Simulation summary

When V₅Cr₄Ir (space group P4/mmm) is calculated with DFT (r2SCAN), the ρ × λ (worst axis) is 22.9 ×10⁻¹⁶ Ω m² and the transport spin polarisation is -19 %. We ran DFT (r2SCAN) on Mg₃GaSn₂ (space group Cmmm) and found that its ρ × λ (worst axis) is 12.3 ×10⁻¹⁶ Ω m². We ran DFT (r2SCAN) on SrY₂MnN₄ (space group Cmcm) and found that its ρ × λ (worst axis) is 521 ×10⁻¹⁶ Ω m². We ran DFT (r2SCAN) on Sc6SnGe2Se3 (space group C2/m) and found that its ρ × λ (worst axis) is 55.7 ×10⁻¹⁶ Ω m². We ran DFT (r2SCAN) on CaLaNiZn (space group Amm2) and found that its ρ × λ (worst axis) is 24.5 ×10⁻¹⁶ Ω m². We ran r2SCAN+rVV10 on Ba₆PI₃Br₂ (space group C2/m) and found that its ρ × λ (worst axis) is 34.8 ×10⁻¹⁶ Ω m². We ran DFT (r2SCAN) on ScFe₂Al₄ (space group I4/mmm) and found that its ρ × λ (worst axis) is 33.1 ×10⁻¹⁶ Ω m² and its transport spin polarisation is -5 %. When Zr₄Ta₂Ga₃C₃ (space group C2/c) is calculated with DFT (r2SCAN), the ρ × λ (worst axis) is 34.5 ×10⁻¹⁶ Ω m².